Simulation summary

- In2Ga2AsSb3 (P1): DFT (LDA) theoretical energy gap between occupied and unoccupied states 0.041 eV
- carbon (C) (Fd-3m, no. 227): WC max. Γ phonon freq. (computed cell) 1305 cm⁻¹
- FeCoNi(100) surface (Imm2, no. 44), 3.7 Å thin film: EAM (force field) surface formation energy 2.05 J/m2
- HfZrO2STe (P2_1, no. 4): DFT (r2SCAN) theoretical band-gap energy 2.07 eV
- KLaRuO4 (I4mm, no. 107), N on the O site (next to 1 Ru), biaxial ε∥ = +3% on (001), 25% N: DFT-PBEsol DOS within ~0.4 eV of EF 0.814 states/eV per atom
- Y2In(11-20) surface (P6_3/mmc, no. 194), 10.6 Å thin film: DFT-PBEsol ⟨dNN⟩ 3.165 Å, geometric slab thickness excluding atomic radii 8.424 Å, minimum distance between any two atoms 3.050 Å
- Janus PtSSe (P3m1, no. 156), sheet, 2 monolayers: DFT-PBE (remark: doubtful) valence band maximum below the vacuum level 5.76 eV
- NaZrAl4 (Pm, no. 6): DFT-PBEsol cell length a 5.103 Å, unit-cell edge length b 2.973 Å, cell parameter along the c axis 7.704 Å
- rock-salt hafnium(III) nitride, Zr on the Hf site, 6.25% Zr doping: DFT (r2SCAN) DOS within ~0.4 eV of EF 0.288 states/eV per atom
- α-quartz silicon(IV) oxide(0001) surface (P3_121, no. 152), 11.0 Å thin film: optB88-vdW electron affinity (EA) 4.91 eV [experiment: SiO2 (phase not stated): electron affinity = 0.9 eV]
- Li12Cl9IBr2 (C2/m): LAK (remark: doubtful: it includes the strain energy of another functional's geometry) energy relative to the composition-weighted average of Li4Cl3Br and Li4Cl3I in their R-3m forms 1.124 meV per atom
- TiHfCN (Pm, no. 6): PET-OMat-S (machine-learned potential) incompressibility 242 GPa